With PBEsol, we obtain for Ag_Au× (9-fold site) in orthorhombic Au₈Ag₃Ga₂ in Cmmm (26-atom cell, μ_i = μ_i(pure element)) a ΔE_f of 0.22 eV. Calculations on a neutral O vacancy in RhPdO2 in R-3m (28-atom cell, from the pure elements) with HSE06 (remark: doubtful: it includes the strain energy of another functional's geometry) yield a ΔE_f of 3.14 eV. Calculations on the (100) tetragonal BaIrSnGe surface in P4/nmm (10.5 Å thin film) with HSE06 yield a DOS near E_F (about ±0.2 eV) of 0.345 states/eV per atom. With HSE06, we obtain for Ge substituting for Al in PdNi4AlP in P4/mmm (1 in 4) a DOS near E_F (about ±0.4 eV) of 0.206 states/eV per atom. Calculations on the (100) monoclinic Au₈In surface in C2/m (8.6 Å thin film) with r2SCAN yield a work function of 4.96 eV. Calculations on BaO3 in Aea2 with r2SCAN+D3(BJ) yield a calculated bandgap energy of 3.04 eV. With LDA, we obtain for tetragonal Li₄MgZnCd₂As₄ in I4̄2m a mean atomic volume of 18.5 Å3/atom. With r2SCAN, we obtain for Hf_Zr in orthorhombic ZrTiMo₂Si₄ in Pmm2 (substituted fraction x = 1/4) a DOS near E_F (about ±0.4 eV) of 0.600 states/eV per atom. With r2SCAN, we obtain for Al_Ir× in orthorhombic LaIr₂Al₃ in Cmcm (24-atom host supercell) a DOS near E_F (about ±0.4 eV) of 0.426 states/eV per atom. With PBEsol, we obtain for N_O (next to 3 Al and 1 Mg) in rhombohedral Mg₂GaAl₃O₈ in R3m (substituted fraction x = 1/32) a calculated max. energy gap near E_F of 2.419 eV and a calculated gap between the highest occupied and lowest unoccupied levels of 0.346 eV. Calculations on vanadium at the titanium position (site 3 of 3) in monoclinic Mg₂HfTi₃O₁₀ in Cm (V doping level: 16.7%) with r2SCAN yield a net μ_spin per cell of 1 μ_B and a largest single-site spin moment (m_max) of 0.793 μ_B. Calculations on Ta_Sn (next to 4 S and 2 Se) in triclinic Nb₂Sn₃S₆Se₄ in P1 (substituted fraction x = 1/6) with r2SCAN+D3(BJ) yield a substitution energy E_sub of -1.57 eV. With HSE06, we obtain for monoclinic K₈CaSe₉ in Cm (pair in the far arrangement) a calculated max. energy gap near E_F of 1.167 eV and a calculated gap between the highest occupied and lowest unoccupied levels of 1.167 eV. With PET-OMat-S+D3(BJ) (machine-learned potential), we obtain for Sr substituting for Ba (site 2 of 2) in Ba2BiNbO6 in C2/c (1 in 8) a substitution energy E_sub of 0.01 eV. With PBEsol+D3(BJ), we obtain for the (100) tetragonal BaHgAsF surface in P4/nmm (8.9 Å thin film) an ionization energy of 3.15 eV. With r2SCAN, we obtain for triclinic KSeO₄F in P1̄ (remark: doubtful) a hole eff. mass (directional harmonic avg.) of 7.393 m_e.